Calculated properties

crystal; symmetry; observed; method; result
Mg2CaSbAs; P3m1; -; r²SCAN; "refractive indices for light polarised (across c) 2.877; refractive indices for light polarised (along c) 2.945"
GeS; Imm2; GeS (Pnma): refractive index 3.5 (single crystal, 298 K, zero-frequency limit, electronic part only), refractive index 3.267 (at 589 nm); r²SCAN; "refractive indices for light polarised (along a) 2.950; refractive indices for light polarised (along b) 2.592; refractive indices for light polarised (along c) 2.961"
CuMgLaP2; P3m1; -; r²SCAN; "refractive indices for light polarised (across c) 3.457; refractive indices for light polarised (along c) 3.493"
ordered In0.2Al0.8Sb; Imm2; -; r²SCAN; "refractive indices for light polarised (along a) 3.286; refractive indices for light polarised (along b) 3.296; refractive indices for light polarised (along c) 3.288"
SnBa2S4; Ama2; -; r²SCAN; "refractive indices for light polarised (along a) 2.174; refractive indices for light polarised (along b) 2.125; refractive indices for light polarised (along c) 2.211"
rhombohedral CsGeI3; -; -; r2SCAN and r2SCAN+rVV10; "refractive indices for light polarised (across c) 2.617; refractive indices for light polarised (along c) 2.596"
GaInZnTe3S; P1; -; r²SCAN; "refractive indices for light polarised (at θ = 46° from z and φ = 136° from x) 2.781; refractive indices for light polarised (at θ = 81° from z and φ = 37° from x) 2.823; refractive indices for light polarised (at θ = 46° from z and φ = −62° from x) 2.898"
TiSc2O5; Cmc21; -; r²SCAN; "refractive indices for light polarised (along a) 2.103; refractive indices for light polarised (along b) 2.112; refractive indices for light polarised (along c) 2.075"
CdSbP; C2; -; r2SCAN and r2SCAN+rVV10; "refractive indices for light polarised (along b) 3.592; refractive indices for light polarised (at θ = 55° from z and φ = 0° from x) 3.838; refractive indices for light polarised (at θ = 35° from z and φ = 180° from x) 4.404"
SnGaAgSe4; I-4; -; r²SCAN; "refractive indices for light polarised (across c) 2.762; refractive indices for light polarised (along c) 2.781"
Bi14O36Se5; C2; -; r²SCAN; "refractive indices for light polarised (at θ = 3° from z and φ = 180° from x) 2.157; refractive indices for light polarised (along b) 2.218; refractive indices for light polarised (at θ = 87° from z and φ = 0° from x) 2.246"
Au2O(SeO3)2; Pba2; -; r2SCAN and r2SCAN+rVV10; "refractive indices for light polarised (along a) 2.380; refractive indices for light polarised (along b) 2.441; refractive indices for light polarised (along c) 1.907"
SrGe6N8; Imm2; -; r²SCAN; "refractive indices for light polarised (along a) 2.212; refractive indices for light polarised (along b) 2.263; refractive indices for light polarised (along c) 2.237"
In2Zn5S8; I-4m2; -; r²SCAN; "refractive indices for light polarised (across c) 2.356; refractive indices for light polarised (along c) 2.362"
Al17O21N3; P1; -; r²SCAN; "refractive indices for light polarised (at θ = 29° from z and φ = 103° from x) 1.775; refractive indices for light polarised (at θ = 63° from z and φ = −55° from x) 1.783; refractive indices for light polarised (at θ = 81° from z and φ = −150° from x) 1.790"
ordered Mg0.5Zn0.5Te; P-4m2; -; r²SCAN; "refractive indices for light polarised (across c) 2.512; refractive indices for light polarised (along c) 2.480"
TiSrGe2O7; C2; -; r²SCAN; "refractive indices for light polarised (along b) 1.966; refractive indices for light polarised (at θ = 35° from z and φ = 180° from x) 1.970; refractive indices for light polarised (at θ = 55° from z and φ = 0° from x) 2.015"
BeCdGe2As4; I-4; -; r²SCAN; "refractive indices for light polarised (across c) 3.585; refractive indices for light polarised (along c) 3.650"
wurtz-stannite CdAg2GeS4; -; -; r²SCAN; "refractive indices for light polarised (along a) 2.460; refractive indices for light polarised (along b) 2.512; refractive indices for light polarised (along c) 2.549"
Zn(NH3)CO3; Pna21; -; r²SCAN; "refractive indices for light polarised (along a) 1.601; refractive indices for light polarised (along b) 1.582; refractive indices for light polarised (along c) 1.513"
LaSnF7; P21; -; r²SCAN; "refractive indices for light polarised (at θ = 80° from z and φ = 180° from x) 1.465; refractive indices for light polarised (along b) 1.467; refractive indices for light polarised (at θ = 10° from z and φ = 0° from x) 1.476"
In3BiS4; Cc; -; r2SCAN and r2SCAN+rVV10; "refractive indices for light polarised (at θ = 58° from z and φ = 0° from x) 3.052; refractive indices for light polarised (at θ = 32° from z and φ = 180° from x) 3.100; refractive indices for light polarised (along b) 3.116"
SrAl2O4; Ama2; SrAl2O4 (P21): refractive index 1.649 (at 589 nm, least principal value); r²SCAN; "refractive indices for light polarised (along a) 1.659; refractive indices for light polarised (along b) 1.663; refractive indices for light polarised (along c) 1.656"
Al3YN4; Cm; -; r²SCAN; "refractive indices for light polarised (at θ = 66° from z and φ = 180° from x) 2.199; refractive indices for light polarised (along b) 2.248; refractive indices for light polarised (at θ = 24° from z and φ = 0° from x) 2.273"